Simulation summary

DFT-PBEsol gives the band of the Al-O stretch of OH bonded to Al (mixed with the bend of OH bonded to Al; motion of the slab's own bonds; 4 modes per cell) at the reacting site before the step O-H* + HfCl4 → O-HfCl3* + HCl on AlN(10-10) surface with each top-layer Al capped by one OH and each top-layer N by one H (A_cell = 0.9 nm²) (remark: not checked against measurements; rough, from few k-points) an infrared intensity per cell, sum of the two in-plane polarizations of 240 km/mol.
transition-state theory with Eckart tunneling on PW6B95-D3(BJ)//ωB97X-D3(BJ) gives the gas-phase reaction Ru(C2H5)Cp(CO)2 + Si(CH3)(OSiH3)3 → Ru(C2H5)(CH3)(CO)2 + Si(OSiH3)3(cyclo[CHCHCHCHCH]) (second reactant: a molecular model of a methyl; surface modeled: a low-k organosilicate) (remark: not checked against measurements; another of the model's groups binds in the highest saddle, which may lie too low; part of the path wasn't followed, so the barrier may be higher) a log10 of the high-pressure-limit rate constant (cm³ molecule⁻¹ s⁻¹) at 100 °C of -53.9, a log10 of the high-pressure-limit rate constant (cm³ molecule⁻¹ s⁻¹) at 200 °C of -46.2, a log10 of the high-pressure-limit rate constant (cm³ molecule⁻¹ s⁻¹) at 300 °C of -41.1 and a log10 of the high-pressure-limit rate constant (cm³ molecule⁻¹ s⁻¹) at 400 °C of -37.5.